| formula | system | method | remark | result |
|---|---|---|---|---|
| MgZnO₂ (Pmc2₁) with 3.12% Sn on the Mg site, 6.6×10²⁰ Sn atoms/cm³ | periodically doped ordered alloy, neutral impurities, r2SCAN cell parameters from before doping, excluding SOC | r2SCAN | not checked against measurements | valence-band shift ΔE_v relative to the undoped crystal, aligned at the host cores -0.006 eV; spectral weight retained by the valence band edge 95 %; Sn-projected weight of the valence-band edge 0.0 % |
| HfS2 (P-3m1) with Br on 5.56% of the S sites (1.7×10²¹ cm⁻³) | bulk layered crystal, periodic array of neutral dopants, at the undoped r2SCAN+rVV10 lattice, no spin-orbit coupling | TASK on r²SCAN+rVV10 geometries | not checked against measurements | valence-band shift ΔE_v relative to the undoped crystal, aligned at the host cores -0.130 eV; spectral weight retained by the valence band edge 92 %; Br-projected weight of the valence-band edge 2.1 %; minority-spin VBM minus majority-spin VBM 0.000 eV; host-core-aligned shift of the conduction band minimum (CBM) with doping -0.050 eV; conduction-band-edge spectral weight after doping 96 % |